DFT results

Crystal & Symmetry & Theory & Result \\
\hline
Mg5PdIn & P4/mmm & PET-OMat-S (machine-learned potential) & modulus of rigidity (Hill average) 22.14 GPa; Young's modulus (Voigt–Reuss–Hill average) 57.75 GPa; c11 80.06 GPa; c12 27.91 GPa; c13 40.92 GPa; c33 62.27 GPa \\
monoclinic Hf2 S4 Se2 Sn1 & #8 & rVV10 & modulus of rigidity (Hill average) 18.37 GPa; Young's modulus (Voigt–Reuss–Hill average) 46.81 GPa; νH 0.274 \\
monoclinic Br4 Ca3 Cl4 Sr1 & #8 & PBEsol & modulus of rigidity (Hill average) 12.05 GPa; Young's modulus (Voigt–Reuss–Hill average) 31.18 GPa; Γ-point frequency of the computational cell's topmost phonon branch 227.6 cm-1; energy of mixing ΔE_mix (reference states: SrClBr and CaClBr, both in space group P21/m) 3.668 meV atom⁻¹; νH 0.293; polycrystalline longitudinal sound velocity 3.562 km/s \\
rhombohedral Li1 N1 Se1 Th1 & #166 & MACE-MPA-0+D3(BJ) (machine-learned potential) & modulus of rigidity (Hill average) 46.65 GPa; Young's modulus (Voigt–Reuss–Hill average) 119.5 GPa; c11 157.5 GPa; c12 68.09 GPa; c13 53.62 GPa; c33 152.0 GPa \\
tetragonal Nb3 Ta1 W2 Zn2 & #107 & PET-OMat-S (machine-learned potential) & modulus of rigidity (Hill average) 73.43 GPa; Young's modulus (Voigt–Reuss–Hill average) 193.4 GPa; Γ-point frequency of the computational cell's topmost phonon branch 228.2 cm-1; energy of mixing ΔE_mix (reference states: Nb2WZn and Ta2WZn, both in space group P4/mmm) 0.692 meV atom⁻¹; νH 0.317; polycrystalline longitudinal sound velocity 4.810 km/s \\
tetragonal Ga1 Ge2 Sb1 & #122 & MACE-MPA-0 (machine-learned potential) & modulus of rigidity (Hill average) 14.41 GPa; Young's modulus (Voigt–Reuss–Hill average) 39.20 GPa; c11 54.98 GPa; c12 40.67 GPa; c13 41.15 GPa; c33 65.65 GPa \\
trigonal Ag2 Al1 Y3 & #164 & PET-OMAD-S (machine-learned potential) & modulus of rigidity (Hill average) 27.36 GPa; Young's modulus (Voigt–Reuss–Hill average) 72.22 GPa; c11 109.2 GPa; c12 52.81 GPa; c13 38.83 GPa; c33 121.7 GPa \\
KBaP & F-43m & PET-OMat-S (machine-learned potential) & modulus of rigidity (Hill average) 9.11 GPa; Young's modulus (Voigt–Reuss–Hill average) 24.08 GPa; c11 43.85 GPa; c12 11.95 GPa; c44 6.14 GPa; νH 0.322 \\
tetragonal Lu1 P2 Ti2 Zr1 & #107 & PET-OMat-S (machine-learned potential) & modulus of rigidity (Hill average) 80.23 GPa; Young's modulus (Voigt–Reuss–Hill average) 198.4 GPa; c11 199.1 GPa; c12 98.44 GPa; c13 74.86 GPa; c33 233.7 GPa \\
Ba6ZrSe2S6 & Fm-3m & PET-OMAD-S+D3(BJ) (machine-learned potential) & modulus of rigidity (Hill average) 23.94 GPa; Young's modulus (Voigt–Reuss–Hill average) 60.64 GPa; c11 101.1 GPa; c12 14.46 GPa; c44 15.73 GPa; Γ-point frequency of the computational cell's topmost phonon branch 278.4 cm-1 \\
monoclinic Al3 C3 Ta5 Zr1 & #8 & PET-MAD-S 1.6 (machine-learned potential) & modulus of rigidity (Hill average) 98.68 GPa; Young's modulus (Voigt–Reuss–Hill average) 243.0 GPa; Γ-point frequency of the computational cell's topmost phonon branch 644.0 cm-1; energy of mixing ΔE_mix (reference states: Zr2AlC and Ta2AlC, both in space group R3m) 13.18 meV atom⁻¹; νH 0.231; polycrystalline longitudinal sound velocity 5.194 km/s \\
TaZrMo2P4 & Pmm2 & PET-OMAD-S (machine-learned potential) & modulus of rigidity (Hill average) 109.0 GPa; Young's modulus (Voigt–Reuss–Hill average) 274.1 GPa; νH 0.257; polycrystalline longitudinal sound velocity 6.473 km/s; isotropic aggregate VS 3.704 km/s; ΘD (elastic) 493.0 K \\
tetragonal Rh3 Ta1 Zn2 & #123 & PBEsol & modulus of rigidity (Hill average) 70.02 GPa; Young's modulus (Voigt–Reuss–Hill average) 188.8 GPa; c11 254.8 GPa; c12 198.3 GPa; c13 164.9 GPa; c33 300.6 GPa \\
monoclinic Sc2 Se4 Sn1 & #12 & PBEsol & modulus of rigidity (Hill average) 24.02 GPa; Young's modulus (Voigt–Reuss–Hill average) 61.75 GPa; νH 0.285; polycrystalline longitudinal sound velocity 4.062 km/s; isotropic aggregate VS 2.226 km/s; ΘD (elastic) 250.5 K \\
AgCu2PTe4 & I-42m & PET-MAD-S 1.6 (machine-learned potential) & modulus of rigidity (Hill average) 19.63 GPa; Young's modulus (Voigt–Reuss–Hill average) 52.28 GPa; c11 70.32 GPa; c12 47.01 GPa; c13 42.84 GPa; c33 62.85 GPa \\
Li3Cl2At & Imm2 & PBEsol & modulus of rigidity (Hill average) 6.19 GPa; Young's modulus (Voigt–Reuss–Hill average) 16.85 GPa; νH 0.360; polycrystalline longitudinal sound velocity 2.872 km/s; isotropic aggregate VS 1.342 km/s \\